Simulation summary

| Formula | Symmetry | Case | Theory | Average isomer shift relative to Ru metal [mm/s] |
|---|---|---|---|---|
| orthorhombic Hf$_6$CrRu$_5$ | Immm, #71 | 99Ru Mössbauer spectroscopy | r2SCAN | -0.07 |